{"formula": "LiNbTeO6", "sg": "R3", "xc": "r2SCAN", "formation energy [eV per atom]": -2.07}
{"formula": "CsMg2Cd2As3", "sg": "Pmmm", "xc": "PET-OMAD-S+D3(BJ) (machine-learned potential)", "atomic volume [Å^3/atom]": 24.7}